Simulation summary

formula, space group, case, functional, remark, electron affinity [eV]
ScBi2SbSe6, -, sheet, hybrid DFT (HSE06), doubtful, 4.7
KLiCrO4, "I-4, #82", "(100) surface plane, 8.3 Å film", DFT (r2SCAN), -, 4.0
SrBe2P2, "I4/mmm, #139", "(100) surface plane, 9.1 Å film", DFT (LDA), -, 4.2
K2PbSn2Se4, "C2/m, #12", "(010) surface plane, 8.3 Å film", HISS+SOC, -, 2.4
titanium(II) chloride, "Fmm2, #42", "sheet, 1 layer", rev-vdW-DF2, -, 3.5
HfZr2S6, -, "Ta(Hf) in a sheet, 1 in 4", hybrid DFT (HSE06), -, 5.1
CdHg2Zn2Te5, C2, "(100) surface, 5.0 Å film", DFT (r2SCAN), -, 3.2
Rb2NiSb2, -, "(100) film, about 7 Å thick (on the ordered crystal's own axes)", hybrid DFT (HSE06), -, 1.7